| Crystal | Symmetry | Case | Method | Remark | ΔE<sub>f</sub> [eV] |
|---|---|---|---|---|---|
| ordered In<sub>0.4</sub>Al<sub>0.6</sub>N | I-4m2, no. 119 | neutral oxygen interstitial, 50-atom cell, from the pure elements | GGA-PBEsol | - | 0.45 |
| AgCuF<sub>6</sub> | P312, no. 149 | neutral interstitial silver, 24-atom cell, from the pure elements | N12 | doubtful: it includes the strain energy of another functional's geometry | -1.03 |
| RhZn2Ga | P4/mmm | neutral Ga vacancy, 32-atom cell, from the pure elements | r2SCAN+rVV10 | doubtful | 0.90 |
| TiHfCN | Pmm2, no. 25 | neutral titanium-on-hafnium antisite defect (next to 2 C and 4 N), 32-atom cell, from the pure elements | r2SCAN+SOC | doubtful: it includes the strain energy of another functional's geometry | 0.26 |